Simulation summary

According to rev-vdW-DF2//r²SCAN+rVV10, the reaction O-H* + Ru(tmm)(CO)3 → O-Ru(CO)3(tmm·H)* (Ru(tmm)(CO)3 = tricarbonyl(trimethylenemethane)ruthenium) at a full inhibitor layer of tris(dimethylamino)(methyl)silane (bound by SiMe(NMe2)3 + H* → SiC5H15N2* + C2H7N; 1.4 per nm²), less one molecule per cell, on amorphous SiO2 with 4.1×10¹⁴ OH/cm² (surface cell area 1.45 nm²) (remark: not checked against measurements; one patch of a glass that a learned potential made; the slab has a lower form) has an E_TS relative to the separated reactants of 0.36 eV, a surface reaction barrier starting from the adsorbed state of 1.06 eV, a ΔE_TS = E_TS(with inhibitor) − E_TS(without inhibitor), best site on each surface of 0.12 eV and a reaction energy with the products still adsorbed, referenced to the separated reactants of -1.06 eV.
At the rev-vdW-DF2//r²SCAN+rVV10 level, the reaction Ru(tmm)(CO)3 → C7H5O3Ru* + H* (by C-H scission; Ru(tmm)(CO)3 = tricarbonyl(trimethylenemethane)ruthenium) at a full inhibitor layer of butanethiol (bound by BuSH → C4H9S* + ½ H2; 5.9 per nm²) on clean molybdenum (110) surface (surface cell area 1.54 nm²) (remark: not checked against measurements; from a constrained structure, not a true saddle; the inhibitors move aside, over an unknown barrier) shows an E_TS relative to the separated reactants of 3.67 eV, a surface reaction barrier starting from the adsorbed state of 3.96 eV and a ΔE_TS = E_TS(with inhibitor) − E_TS(without inhibitor), best site on each surface of 8.28 eV.
According to r²SCAN+rVV10, the reaction Hf(NMe2)4 → Hf(NMe2)3* + NMe2* (Hf(NMe2)4 = tetrakis(dimethylamido)hafnium) at a full inhibitor layer of trichloro(propyl)silane (bound by Si(nPr)Cl3 → SiC3H7Cl2* + Cl*; 2.0 per nm²) on clean copper (111) surface (surface cell area 1.48 nm²) (remark: not checked against measurements; the inhibitors move aside, over an unknown barrier) has an E_TS relative to the separated reactants of 0.10 eV, a surface reaction barrier starting from the adsorbed state of 0.84 eV and a reaction energy with the products still adsorbed, referenced to the separated reactants of -0.54 eV.
According to rev-vdW-DF2//r²SCAN+rVV10, the reaction MoCl5 → MoCl4* + Cl* at a full inhibitor layer of bis(dimethylamino)dimethylsilane (bound by SiMe2(NMe2)2 → SiC4H12N* + C2H6N*; 1.1 per nm²), less one molecule per cell, on bare TiN(100) slab (surface cell area 1.78 nm²) (remark: not checked against measurements) has an E_TS relative to the separated reactants of -5.13 eV, a surface reaction barrier starting from the adsorbed state of 0.78 eV, a ΔE_TS = E_TS(with inhibitor) − E_TS(without inhibitor), best site on each surface of -0.30 eV and a reaction energy with the products still adsorbed, referenced to the separated reactants of -6.21 eV.
At the PBE0-D3(BJ) on r²SCAN+rVV10 geometries level, the reaction Si-O + HCl → Si-Cl + H-O of one molecule with one Si-O bond in porous OSG low-k dielectric (SiCOH) with Si:CH3 = 3:2 (represented by Si27C18O45H54) (scission of one 1.63 Å bond chosen for its low-lying transition state, with 3 O and 1 C around the attacked silicon and 2 Si subtending 144° at the leaving oxygen) (remark: barely checked against measurements; the glass is a bond-switching model; probably about 0.2 eV too low, to judge by coupled cluster on molecules) shows an energy of the transition state with respect to the separated reactants (free molecule and glass) of 0.89 eV and an energy barrier relative to the most stable pre-reaction complex at the bond of 1.21 eV.
At the r²SCAN on r²SCAN+rVV10 geometries level, the reaction Zr-O + H2O → Zr-OH + H-O of one molecule with one Zr-O bond in ZrO2 in the amorphous state (for one representative 2.05 Å Zr–O bond, attacked Zr coordinated by 6 O, leaving O by 3 Zr, at 99° and 125° to the breaking bond) (remark: barely checked against measurements; a learned potential made the glass; other bonds change too; probably about 0.2 eV too low, to judge by coupled cluster on molecules; the search is unsure in glasses with a metal; the attacked bond doesn't fully break) shows an energy of the transition state with respect to the separated reactants (free molecule and glass) of 2.06 eV.
According to rev-vdW-DF2//r²SCAN+rVV10, the reaction [C4H9S]* + MoO2Cl2 → Cl* + [C4H9S]MoO2Cl* at a full inhibitor layer of butanethiol (bound by BuSH → C4H9S* + ½ H2; 5.7 per nm²) on clean ruthenium (0001) surface (surface cell area 1.57 nm²) (remark: not checked against measurements; from a constrained structure, not a true saddle; the top may be a constrained point on the way into the layer) has an E_TS relative to the separated reactants of 2.23 eV.
At the r²SCAN+rVV10 level, the reaction Hf-O + H2O → Hf-OH + H-O of one molecule with one Hf-O bond in HfAl2O5 in the amorphous state (one typical reaction site, bond length 2 Å, first shell of the attacked Hf: 7 O, of the leaving O: 1 Al and 2 Hf at 103° and 121° to the bond) (remark: barely checked against measurements; a learned potential made the glass; other bonds change too; probably about 0.2 eV too low, to judge by coupled cluster on molecules; the search is unsure in glasses with a metal; the attacked bond doesn't fully break) shows an energy of the transition state with respect to the separated reactants (free molecule and glass) of 1.13 eV and an energy barrier relative to the most stable pre-reaction complex at the bond of 1.09 eV.
At the r²SCAN+rVV10 level, the reaction Si-CH3 + H2O → Si-OH + CH4 of one molecule with one Si-CH3 bond in amorphous organosilicate dielectric (SiCOH) averaging 0.33 methyl groups per silicon atom (simulated as Si30C10O55H30) (attack on Si bonded to 3 O and 1 C, cleaving one 1.83 Å bond to C that carries 3 H and 1 Si, at 109°, 111° and 113° to that bond, site chosen for low TS energy) (remark: barely checked against measurements; the glass is a bond-switching model; probably about 0.2 eV too low, to judge by coupled cluster on molecules) shows an energy of the transition state with respect to the separated reactants (free molecule and glass) of 1.40 eV and an energy barrier relative to the most stable pre-reaction complex at the bond of 1.77 eV.
According to ωB97M-V//r²SCAN+rVV10, the reaction InMe3 → InC2H6* + CH3* (InMe3 = trimethylindium) on amorphous Al2O3 with 7.2 OH per nm² (1.11 nm² cell) (remark: r2SCAN+rVV10 missed its lab check on barriers; one patch of a glass that a learned potential made; the slab has a lower form) has an E_TS relative to the separated reactants of -0.93 eV.
According to PBE0-D3(BJ) on r²SCAN+rVV10 geometries, the reaction Si-H + H2S → Si-SH + H2 of one molecule with one Si-H bond in hydrogenated amorphous silicon carbonitride (SiCN:H) with 39% H (modelled as Si36N22C28H54) (at one 1.5 Å bond picked for a low transition state, with the attacked Si bonded to 2 H, 1 N and 1 C, and the leaving H to 1 Si) (remark: barely checked against measurements; the glass is a bond-switching model; probably about 0.2 eV too low, to judge by coupled cluster on molecules) has an energy of the transition state with respect to the separated reactants (free molecule and glass) of 1.34 eV and an energy barrier relative to the most stable pre-reaction complex at the bond of 1.80 eV.
According to ωB97M-V//r²SCAN+rVV10 with a CCSD(T) cluster correction, the reaction Si-H* + GeH4 → Si-GeH3* + H2 on 2×1 reconstruction of the Si0.5Ge0.5 (100) surface terminated with one hydrogen per dimerized atom (surface cell area 1.22 nm²) (remark: r2SCAN+rVV10 missed its lab check on barriers; one random arrangement of the alloy; other bonds change too) has an E_TS relative to the separated reactants of 2.50 eV.